DFT results

Within r2SCAN+rVV10, Y<sub>3</sub>Pt in Pnma, no. 62 is found to have a mean atomic volume of 27.5 A^3/atom.
Within r²SCAN, Ag<sub>2</sub>Ga<sub>2</sub>STe<sub>3</sub> in C2, no. 5 is found to have a mean atomic volume of 28.1 A^3/atom.